Computed values

tetragonal BaHF3 (P4_2/mnm)
functional: r²SCAN+rVV10
volume: 13.5 Å³/atom